Calculated properties

Formula	Case	Method	Remark	Result
Si(001)-2×1 with adsorbed H on all spectator sites	band of the antisymmetric Ge-Si stretch of Si bonded to two Cl and two Ge (one mode per cell) at the reacting site after the step SiCl2(g) → SiCl2* (at the two atoms of one dimer (bare Ge and bare Ge)), 2.4 nm² cell	r2SCAN+rVV10	the product may have lower forms	average length of the stretching bonds 2.337 angstrom; bond-parallel Cartesian force constant k_∥ between the two bonded atoms 9.2 eV/Å²; contribution of the assigned motion to the band 75 %
β-phase Si3N4 (0001) surface with areal densities of 6.0 NH2/nm² and 6.0 NH/nm²	band of the antisymmetric N-H stretch of weakly hydrogen-bonded NH2 bonded to Si (one mode per cell) at the reacting site after the step N-H* + SiMe3Cl → N-SiMe3* + HCl, 1.5 nm² cell	rev-vdW-DF2	the product may have lower forms	average length of the stretching bonds 1.019 angstrom